First-principles data

Task: estimate the r2SCAN+D3(BJ) result for a neutral Pd vacancy defect in PdIrSi (space group F-43m) (48-atom supercell).
Answer: DOS within ~0.4 eV of EF 0.379 states/eV per atom